DFT results

We ran r2SCAN on MnHfO3 (space group R-3) and found that its net moment is 0.00 μB/atom.

When Co₄AlNb (space group F4̄3m) is calculated with LDA (VWN), the net moment is 0.00 μB/atom.

We ran WC on Ru₂VSi (space group Fm3̄m) (remark: not the ground state) and found that its net moment is 0.22 μB/atom.

When Ni₂FeMn₃Ge₂ (space group Fmmm) is calculated with PBEsol, the net moment is 1.20 μB/atom.

When TaRuO₄ (space group I4₁md) is calculated with HSE06, the net moment is 0.17 μB/atom.

We ran r2SCAN on Cu₅Co (space group P4/mmm) and found that its net moment is 0.29 μB/atom.

When NiFe₂W (space group P4/mmm) is calculated with optB88-vdW, the net moment is 0.44 μB/atom.

When BiFeTiNaO₆ (space group R3) is calculated with HSE12s (remark: doubtful: the run may have ended in a false, metastable or unconverged electronic or spin state), the net moment is 0.20 μB/atom.